First-principles data

We ran r²SCAN+rVV10 on a neutral S vacancy in Ga2GeS (space group I-42d) and found that its net magnetic moment of the vacancy supercell relative to the pristine supercell is 0.00 Bohr magnetons.
We ran rev-vdW-DF2 on InSiS3 (space group P-31m) and found that its net magnetization is 0.00 Bohr magnetons per atom.
When hexagonal Zn2InGaO5 (space group P63/mmc, #194) is calculated with HSE06 hybrid DFT, the net magnetization is 0.00 Bohr magnetons per atom.
We ran r²SCAN+rVV10 on orthorhombic InTe3 (space group Cmcm, #63) and found that its net magnetization is 0.00 Bohr magnetons per atom.
We ran r2SCAN meta-GGA on a neutral La monovacancy (V(La)) in hexagonal La3RuTl (space group P63/m, #176) and found that its net magnetic moment of the vacancy supercell relative to the pristine supercell is 0.00 Bohr magnetons.
We ran r²SCAN+rVV10 on tetragonal Ba2Zn5Ge3 (space group P4mm, #99) and found that its bulk elastic modulus is 61 GPa.
When fluorite-type CuAl2 (space group Fm-3m) is calculated with r2SCAN meta-GGA, the root-mean-square band velocity at EF is 12.24 10⁵ m/s, the Drude plasma frequency for E ∥ a is 8.20 eV, the unscreened plasma frequency along b is 8.20 eV and the ħω_p,c is 8.20 eV.
We ran G0W0 with spin-orbit coupling on monoclinic Ba2HgI6 (space group P21/c, #14) and found that its calculated energy gap is 3.16 eV.
We ran r²SCAN+rVV10 on orthorhombic Li2SrI4 (space group Cmmm, #65) and found that its average volume per atom is 34.4 Å³/atom.
When tetragonal Pd6CuGa2 (space group P42/mnm, #136) is calculated with r2SCAN meta-GGA, the mass density is 10.90 g/cm3, the E_compound − E_competing phases is 11 meV atom⁻¹, the E_coh is 4.27 eV atom⁻¹ and the electronic density of states at the Fermi level N(EF) is 0.40 per eV per atom.
When monoclinic Dy2NiSi2 (space group C2/m, #12) is calculated with r²SCAN+rVV10, the formation energy per atom is -0.89 eV atom⁻¹.
We ran r²SCAN+rVV10 on Ge5TeSe4 (space group R3m) and found that its bulk elastic modulus is 39 GPa.